DFT results

[DFT (LDA)] Pd2Ni5 in C2/m, (100) surface, 12.5 Å film: mean NN distance = 2.411 angstrom, separation of the film's two opposite outermost atomic planes = 11.32 angstrom, minimum atomic pair distance r_min = 2.312 angstrom
[r²SCAN+D3(BJ)] monoclinic gallia, (001) surface, 11.3 Å slab: CBM depth below vacuum = 5.30 eV [lab value: Ga2O3 (C2/m): electron affinity = 4 eV (approximate)]